Simulation summary

We ran HSE06 on an O atom (bonded to 2 Si at 1.64 to 1.65 Å with an angle of 163°; 3.8 Å from the defect's centre; 2.4 Å into the amorphous SiO2 from the interface) at interstitial H (charge +1; 5.4 Å into the amorphous SiO2 from the interface) in a stack of structural model 2 of SiO2 on (001)-oriented Si (remark: one small model of the interface) and found that its ground-state O partial charge from intrinsic atomic orbitals is -0.91 e.
When an O atom (bonded to 1 Si at 1.63 Å and 2 Hf at 2.08 to 2.22 Å; 4.7 Å from the defect's centre; 1.0 Å into the amorphous HfO2 from the interface) at an O vacancy (charge -2; 3.1 Å into the amorphous SiO2 from the interface) in a stack of amorphous HfO2 on amorphous SiO2 is calculated with HSE06 (remark: one small model of the interface), the ground-state O partial charge from intrinsic atomic orbitals is -0.82 e.
When an O atom (bonded to 1 Si at 1.63 Å and 2 Hf at 2.20 to 2.24 Å; 0.6 Å into the amorphous SiO2 from the SiO2/HfO2 interface nearest the channel's lower face) in a stack of HfO2/SiO2 doped with Al on (001)-oriented Si is calculated with HSE06 (remark: one small model of the interface), the ground-state O partial charge from intrinsic atomic orbitals is -0.85 e.